Calculated properties

Zr2CuAsP [P3m1, no. 156], at 5 GPa by DFT-PBEsol => volume per atom 16.2 Å^3/atom